Simulation summary

Calculations on polar o-Hf0.5Zr0.5O2 co-doped on the cation sublattice with La (12.5%) and Ta (12.5%) (stress-free, one quasi-random Hf12Zr12La4Ta4O64 cell, uniform polarization reversal with the polar and spacer layers swapping roles) with LDA (remark: the same calculation in r2SCAN+rVV10 missed its lab check; the polar phase is strongly distorted; the saddle didn't fully converge; real films switch at far lower fields) yield a forward-switching intrinsic E_c, from the steepest gradient of the energy–polarization path of 6.1 MV/cm and an ideal coercive field from the steepest point of the switching energy profile, backward of 9.9 MV/cm.
Calculations on the gas-phase ligand exchange Mo(CH2CHCH2)Cp(CO)2 + BH3 → MoHCp(CO)2 + BH2CH2CHCH2 with ωB97X-D3(BJ) yield a molar reaction entropy Δ_rS at T = 298 K and p = 1 bar of 54.3 J/(mol K) and a ΔZPE_rxn of 1.2 kJ/mol.
Calculations on the reaction Si-O + HF → Si-F + H-O of one molecule with one Si-O bond in amorphous phase of Si2N2O (at one 1.62 Å bond picked for a low transition state, with the attacked Si bonded to 2 O and 2 N, and the leaving O to 2 Si at an angle of 94° to the bond) with r2SCAN+rVV10 (remark: this method missed its lab check on reaction energies; a learned potential made the glass; other bonds change too; the molecule splits at another bond first; the attacked bond doesn't fully break) yield a free energy change of the reaction at 25 °C with every gaseous species at 1 bar of -0.41 eV, a free energy change of the reaction at 400 °C with every gaseous species at 1 bar of 0.17 eV and a free energy change of the reaction at 900 °C with every gaseous species at 1 bar of 0.91 eV.
Calculations on the reaction MoO2Cl2 → MoO2Cl* + Cl* (dissociative adsorption) on clean Co(0001) (0.84 nm² cell) with r2SCAN+rVV10 (remark: not checked against measurements) yield a reactant adsorption energy (negative if bound) of -2.65 eV, an energy of the product relative to the separated reactants of -2.62 eV and a reaction energy at the most stable site found, from separated reactants to product of -3.23 eV.
Calculations on tetrakis(dimethylamido)hafnium adsorbed on a full inhibitor layer of benzenethiol (bound by PhSH + OH* → C6H5S* + H2O; 4.2 per nm²), less one molecule per cell, on amorphous HfO2 surface with an OH density of 6.7 nm⁻² (1.19 nm² cell) with transition-state theory on ωB97M-V//r2SCAN+rVV10 (remark: not checked against measurements; one patch of a glass that a learned potential made; with estimated vibrations) yield an Arrhenius activation energy of molecular desorption at 250 °C of 0.95 eV, a common logarithm of k_des in s⁻¹ for the molecularly adsorbed species leaving intact at 150 °C of 7.7, a common logarithm of k_des in s⁻¹ for the molecularly adsorbed species leaving intact at 250 °C of 9.9 and a common logarithm of k_des in s⁻¹ for the molecularly adsorbed species leaving intact at 350 °C of 11.4.
With HSE06 on r2SCAN geometries, we obtain for a Zn atom (bonded to 4 O and 1 H; to 4 O without the defect; 1.88 Å from the defect) at an O vacancy holding one H (charge +1; as H on metal; the missing O was bonded to 2 Ga and 1 Zn; nearest metals Ga at 1.8 Å, Zn at 2.0 Å, Ga at 2.5 Å, Zn at 3.1 Å and Ga at 3.3 Å) in Ga-Zn-O in the amorphous phase (Ga:Zn at. ratio 2:1) (remark: such values missed their lab check; a learned potential made the glass) a ⁶⁷Zn C_Q of 16.7 MHz.
With G0W0 from r2SCAN + r2SCAN relaxation energies, we obtain for chlorine in an interstitial position (Cl_i) in rutile MgF2 (space group P42/mnm, No. 136) (remark: a lower state may be missing; the guest may have taken a host atom's site; a charge may not be stable; an unsure finite-size correction; the carriers may be the host's own; the host's gap may be too narrow; not converged with the cell's size; not checked against measurements) a transition level ε(3+/2+) measured from the VBM of 1.77 eV.
Calculations on the gas-phase ion-pair dissociation e⁻ + SO2F2 → SOF2⁺ + O⁻ + e⁻ with ωB97M-V//ωB97X-D3(BJ) (remark: not checked against measurements) yield a 0 K thermochemical limit for the reaction of 14.79 eV.
With PBEsol on rescaled r2SCAN geometries, we obtain for fluorine trapped by the nitrogen vacancy in TiAlN2 (space group I41/amd, No. 141) (F next to 3 Al and 3 Ti) (remark: not checked against measurements) a binding energy E_b between the vacancy and the F interstitial (zero-point vibrations omitted, positive if binding is favourable) of 5.52 eV and a vacancy trap binding energy for the fluorine interstitial (attraction positive, r2SCAN ZPVE included) of 5.53 eV.
With r2SCAN+rVV10, we obtain for the band of the symmetric Ge-Si stretch of SiH2 bonded to two Ge (one mode per cell) at the reacting site after the step SiH2(g) → SiH2* (at neighbouring atoms of two dimers in one row (bare Ge and bare Ge)) on clean Si(001)-2×1 (2.4 nm² cell) (remark: the product may have lower forms; less sure, as it couples to atoms that were held) a participation of the named motion in the band of 74 %.
Calculations on the surface reaction AlH(CH3)2(ads) + CuCl(ads) → AlH(CH3)2Cl(ads) + Cu(ads) on Al-terminated θ-CuAl2(001) with r2SCAN+rVV10//rev-vdW-DF2 (remark: this method puts whole depositions too far uphill; an adsorbate has partly split; the surface itself rearranges) yield a reaction energy with each species adsorbed separately of -0.18 eV.
Calculations on interstitial H in rhombohedral LaAlO3 (space group R-3c) with r²SCAN yield a H–O nearest-neighbour bond length for charge +1 of 0.99 Å and a H–La nearest-neighbour bond length for charge -1 of 1.94 Å.
With RPBE, we obtain for P at the Cu Σ3 (111)[1-10] symmetric tilt GB (fcc) (one solute atom per 0.66 nm²) (remark: only its sign in r2SCAN was checked against measurements) a Rice-Wang change in cleavage work per impurity atom (negative when embrittling), impurity at its minimum-energy site on either cleaved surface of -0.80 eV.
Calculations on an O atom (bonded to 2 In and 2 Zn; 2.94 Å from the defect) at interstitial H (charge -1; as H on metal; nearest metals Zn at 1.6 Å, Zn at 1.9 Å, In at 2.7 Å, Zn at 2.9 Å and Zn at 2.9 Å) in amorphous In-Zn oxide (In:Zn = 1:3) with r²SCAN (remark: such values missed their lab check; a learned potential made the glass; usually not the lowest form at this charge; includes a lasting rearrangement of the glass) yield a ¹⁷O quadrupole coupling constant (C_Q) of 1.89 MHz and a η_Q of 0.51.
With r²SCAN, we obtain for an In atom (with a share of the trapped electrons; neighbours O at 2.17, 2.28 and 2.34 Å; nearest metal In at 2.97 Å; 3.02 Å from the defect) at interstitial H (charge -1; as a hydroxyl; nearest metals Ga at 2.5 Å, Ga at 2.5 Å, Ga at 2.8 Å, Ga at 2.9 Å and In at 3.0 Å) in InGaZnO4 (amorphous) (remark: such values missed their lab check, which had only other elements; a learned potential made the glass; metals trap two of the electrons, and in HSE06 such forms are almost never as stable as charge +1; includes a lasting rearrangement of the glass) a ¹¹⁵In quadrupole coupling C_Q (eQV_zz/h) of -340 MHz and a η_Q of 0.62.
With r2SCAN-D4/SMD//B3LYP-D4, we obtain for H3O⁺-assisted cleavage of the B–O bond by HF in water for the B(OH)2-OB(OH)2 cluster model of B2O3 (3 further explicit waters, etchant at 1 mol/L, its parts already together, associative path) (remark: this method missed its lab check) a G(reactant complex) − G(separated reactants) at 25 °C of 26.9 kJ/mol, a free energy of activation from the separated reactants to the first transition state at 25 °C (B–F bond formation with 3 hydrogen transfers) of 45.1 kJ/mol, a relative Gibbs energy of intermediate 1 (adduct, 25 °C, separated reactants = 0) of 11.3 kJ/mol, a relative Gibbs energy of the adduct INT2 (25 °C, separated reactants as zero) of 18.3 kJ/mol, a G(TS3, B-O breaking) − ΣG(isolated reactants) at 25 °C of 30.4 kJ/mol and a Gibbs free energy of the product complex relative to the separated reactants at 25 °C of 11.8 kJ/mol.